fluorinated w-ZnO(10-10), 11.9 F nm⁻², surface Zn atom (bonded to F and 2 O, and to Cl of the adsorbate; 1.0 Å below the adsorbate-free surface's top heavy atom) beside reacted BCl3 (split into BCl2 (on O) and Cl (on Zn)), adsorbate coverage of 0.75 per nm² by PBEsol ΔSCF on r²SCAN+rVV10 geometries (remark: its lab check passed, but had no case like this; the surface is metastable, as it has a lower form; its calibration, in a metal, may not carry over; other products may be lower) => core-level Zn 2p3/2 binding energy (from the vacuum level of the adsorbate-free surface, calibrated to one measured line) 1028.51 eV